{"formula": "a parallel bilayer of BN midway between Ab Bc and Ab Ca stacking", "case": "sites lettered from the bottom, anions in capitals, in an applied vertical field D/ε0, positive upward, atoms held fixed", "xc": "r2SCAN+rVV10", "remark": "not checked against measurements", "energy relative to Ab Bc stacking at 2 V/nm [meV per unit cell]": 5.21}